Calculated properties

- nickel monoaluminide/germanium(110) Schottky junction: r²SCAN with HSE06 band edges (remark: this method failed its lab check) Schottky barrier Φ$_n$ 0.44 eV, Schottky barrier Φ$_p$ 0.22 eV
- tetragonal ruthenium dioxide (110)/cubic indium antimonide (110) contact: r²SCAN+rVV10 with HSE06 band edges (remark: this method failed a lab check: a barrier's change between two metals on one substrate) Schottky barrier Φ$_n$ 0.32 eV, Schottky barrier Φ$_p$ -0.23 eV
- cobalt(0001) on top of zirconia(001) (baddeleyite structure): r²SCAN+rVV10 with HSE06 band edges Schottky barrier Φ$_n$ 1.41 eV
- MoNi$_4$/AlGaN$_2$(0001) Schottky junction: r²SCAN with HSE06 band edges (remark: this method failed its lab check) Schottky barrier Φ$_n$ 2.12 eV, Schottky barrier Φ$_p$ 2.06 eV
- R-3m PdCoO2(01-12) on I-42d AgAlS2(101): r²SCAN+rVV10 with HSE06 band edges (remark: this method failed a lab check: a barrier's change between two metals on one substrate) Schottky barrier Φ$_n$ 1.74 eV, Schottky barrier Φ$_p$ 1.45 eV
- ScIr/indium phosphide (001) Schottky junction: r²SCAN with HSE06 band edges (remark: this method failed its lab check) Schottky barrier Φ$_n$ 0.23 eV, Schottky barrier Φ$_p$ 1.11 eV
- CaAu$_5$/β-Ga$_2$O$_3$(100) Schottky junction: r²SCAN with HSE06 band edges (remark: this method failed its lab check) Schottky barrier Φ$_n$ 0.32 eV, Schottky barrier Φ$_p$ 3.87 eV
- ScGa$_2$/aluminum arsenide (001) Schottky junction: r²SCAN with HSE06 band edges (remark: this method failed its lab check) Schottky barrier Φ$_n$ 0.58 eV, Schottky barrier Φ$_p$ 1.41 eV
- cadmium/gallium nitride (000-1) Schottky junction: r²SCAN with HSE06 band edges (remark: this method failed its lab check) Schottky barrier Φ$_n$ 2.12 eV, Schottky barrier Φ$_p$ 1.03 eV
- ScFe$_2$/gallium nitride (0001) Schottky junction: r²SCAN with HSE06 band edges (remark: this method failed its lab check) Schottky barrier Φ$_n$ 0.88 eV, Schottky barrier Φ$_p$ 2.27 eV
- cobalt aluminide (110) on top of Sr-ended strontium hafnate (101) (orthorhombic perovskite type): r²SCAN+rVV10 with HSE06 band edges Schottky barrier Φ$_n$ 2.13 eV
- Ta$_3$B$_4$/aluminum nitride (10-10) Schottky junction: r²SCAN with HSE06 band edges (remark: this method failed its lab check) Schottky barrier Φ$_n$ 2.46 eV, Schottky barrier Φ$_p$ 3.14 eV
- Pbam Ti9Se2(010) on I4/mmm Ba4Sb2O(001): r²SCAN+rVV10 with HSE06 band edges (remark: this method failed a lab check: a barrier's change between two metals on one substrate) Schottky barrier Φ$_n$ 0.04 eV, Schottky barrier Φ$_p$ 0.91 eV
- Al-doped CoSi$_2$/Si(001) interface with a half-filled Co plane (Al on Si site), 1.69×10¹⁴ per cm²: r2SCAN (remark: an idealized interface; this method failed its lab check) electron SBH 0.62 eV, φ$_B$,p 0.16 eV
- ScIn3 on 3C-SiC(110): r²SCAN with HSE06 band edges (remark: this method failed its lab check) Schottky barrier Φ$_n$ 0.74 eV, Schottky barrier Φ$_p$ 1.48 eV
- Hf5Ga3 on CdZnTe2(001): r²SCAN with HSE06 band edges (remark: this method failed its lab check) Schottky barrier Φ$_n$ 1.06 eV, Schottky barrier Φ$_p$ 0.41 eV
- Zr in place of Ti at the interface of C49-TiSi2(010) on Si0.5Ge0.5(001), 1.62×10¹⁴ per cm²: HSE06 (remark: an idealized interface; the same calculation in r2SCAN failed its lab check) electron SBH 0.51 eV, φ$_B$,p 0.42 eV
- cubic LaMg$_3$(110)/cubic lutetium oxide (110) contact: r²SCAN+rVV10 with HSE06 band edges (remark: this method failed a lab check: a barrier's change between two metals on one substrate) Schottky barrier Φ$_n$ 1.35 eV, Schottky barrier Φ$_p$ 4.36 eV
- Cmcm YGe(010) on Pnma SrCaGe(001): r²SCAN+rVV10 with HSE06 band edges (remark: this method failed a lab check: a barrier's change between two metals on one substrate) Schottky barrier Φ$_n$ 0.40 eV, Schottky barrier Φ$_p$ 0.46 eV
- RhBi/AlGaN$_2$(000-1) Schottky junction: r²SCAN with HSE06 band edges (remark: this method failed its lab check) Schottky barrier Φ$_n$ 3.00 eV, Schottky barrier Φ$_p$ 1.18 eV
- indium/germanium(110) Schottky junction: r²SCAN with HSE06 band edges Schottky barrier Φ$_n$ 0.70 eV, Schottky barrier Φ$_p$ -0.05 eV; vs experimental value: In on Ge: Schottky barrier for electrons 0.64 eV (300 K, n-type)
- nickel arsenide/indium phosphide (001) Schottky junction: r²SCAN with HSE06 band edges (remark: this method failed a lab check: a barrier's change between two contacts on one III–V crystal; this method failed a lab check: a barrier's change between two nitrides or other such compounds on Si or Ge) Schottky barrier Φ$_n$ 0.32 eV, Schottky barrier Φ$_p$ 1.01 eV
- orthorhombic hafnium disilicide (021)/rhombohedral RbSmS$_2$(0001) contact: r²SCAN+rVV10 with HSE06 band edges (remark: this method failed a lab check: a barrier's change between two metals on one substrate; 4f levels left out) Schottky barrier Φ$_n$ 2.84 eV, Schottky barrier Φ$_p$ 0.25 eV
- rhodium silicide/N-terminated diamond(111) Schottky junction: r²SCAN with HSE06 band edges (remark: this method failed its lab check) Schottky barrier Φ$_n$ 0.72 eV, Schottky barrier Φ$_p$ 4.58 eV